DFT results

OFR2 gives BiSmO2Br2 in P4mm, No. 99 (1/1 superlattice) (remark: doubtful: the average over energy may be far from the value at the Fermi level itself, and can even change the other way) a density of states within about 0.4 eV of the Fermi level of 0.781 states/eV per atom.